Computed values

Rb2Pb3Cl8 (space group C2/m, No. 12)
functional: r2SCAN+rVV10
dNN(Pb–Cl): 2.82 Å
dNN(Rb–Cl): 3.22 Å

SrY2Ag3 (space group P4/mmm, No. 123)
functional: r²SCAN
4d-projected electron count per Y site in the occupied bands: 2.2
occupied Y 4d band center relative to the Fermi level: -1.84 eV
4d-projected electron count per Ag site in the occupied bands: 9.8
occupied Ag 4d band center relative to the Fermi level: -5.13 eV

Eu2GeS4 (space group P2_1/m, No. 11)
functional: r2SCAN shifted to the HSE06 gap
calculated onset energy in excess of the band gap Eg: 0.07 eV
threshold energy for direct absorption of 10 per micrometer: 2.39 eV
direct absorption coefficient at 589 nm: 3.9 per μm
ideal PCE at 0.5 μm absorber thickness (direct transitions only): 22.1 %

Ca3GaAl3 (space group C2/m, No. 12)
functional: r²SCAN
real part of the relative permittivity at 633 nm: -0.02
absorptive part ε2 of the complex permittivity for 633 nm light: 18

YAg (space group Pnma)
functional: r²SCAN
ε″ (interband, 3 eV): 8.0
ε″ (interband, 5 eV): 3.7

MgMnB14 (space group Imma, No. 74)
functional: r²SCAN
average on-site plus induced spin moment μs per Mn: 4.6 Bohr magnetons

BiNiTe (space group P213)
functional: r²SCAN
stiffness coefficient c11: 150 GPa
stiffness coefficient c12: 46.5 GPa
stiffness coefficient c44: 39.2 GPa

V4O3F9 (space group P1)
functional: r2SCAN+U
cell volume per atom: 12.5 Å³/atom